Simulation summary

compound, system, theory, shortest bond length from Cr to the ligand's carbonyl O [Å], longest bond length from Cr to the ligand's carbonyl O [Å], shortest Cr–OH2 bond length [angstrom], longest Cr–water bond distance [angstrom]
[Cr(C5H7O2)(H2O)4]²⁺ dissolved in water, "octahedral, quartet, ligand bound by 2 carbonyl O; ligand, in any protonation state: acetylacetonate", B3LYP-D4/C-PCM with no outer waters, 1.905, 1.911, 2.019, 2.051